Computed values

Within PET-MAD-S 1.6 (machine-learned potential), tetragonal Cs2PtCl5F (space group I4mm) is found to have a polycrystalline transverse sound velocity of 1.338 km s⁻¹ and a Θ$_D$ (elastic) of 143.1 K. Within DFT-PBE, neutral V$_{O}$ (next to 2 Ti) in LiBiTi$_2$O$_6$ (space group Pm) (30-atom cell) is found to have a largest displacement of a host atom of 0.400 Å. a B$_6$N$_3$AsP$_2$(10$\bar{1}$0) slab (space group P31m) (13.0 Å film) was studied in PET-OMAD-S (machine-learned potential), where its surface formation energy equals -0.08 J m-2. Within PBE+D3, a calcium nitride bromide(11$\bar{2}$0) slab (space group R$\bar{3}$m) (3.7 Å film) (remark: doubtful: it includes the strain energy of another functional's geometry) is found to have a surface formation energy of 0.75 J m-2. Within DFT-PBEsol, a (001)-oriented film of elemental chromium (about 10 Å thick, with Mn for the outermost Cr) (remark: doubtful) is found to have a net spin moment of 0.77 μB/atom. Within DFT-HSE06, galena (PbS) (space group Fm-3m) is found to have a theoretical band gap of 0.99 eV. As measured, it has a band gap of 0.42 eV (300 K). Pb$_6$Sn$_2$Se$_3$Te$_5$ (space group Amm2) was studied in SevenNet-0 (machine-learned potential), where its V/N equals 32.9 Å^3/atom. Within PET-OMAD-S (machine-learned potential), TiMo4 (space group Fmmm) (remark: without LO-TO splitting) is found to have a top zone-centre optical mode of 248 cm⁻¹. Ag$_2$BiO$_3$ (space group Pc) was studied in revPBE (remark: doubtful: it includes the strain energy of another functional's geometry), where its E$_{form}$ equals -0.40 eV per atom. Hf$_3$P$_2$Se$_2$S (space group Amm2) was studied in DFT-PBE, where its average distance from Se to its 3 nearest neighbors equals 2.606 Å. Within DFT-HSE06, Mo$_2$S$_2$SeTe (space group P3m1) (remark: doubtful: the step to a band edge, which was taken from another method's bands, may not hold here) is found to have a theoretical widest DOS gap near the Fermi level E$_F$ of 0.811 eV and a theoretical energy gap between occupied and unoccupied states of 0.811 eV. Within DFT-PBE, Y$_2$In$_2$Sc$_4$AlGa$_3$N$_{12}$ (space group C2) is found to have a V/N of 11.8 Å^3/atom.